[vdW-DF3-opt2] In₃As₂P (Cmc2₁) (remark: doubtful: it includes the strain energy of another functional's geometry): mixing enthalpy with respect to P63mc InP and P63mc InAs = 2.398 meV per atom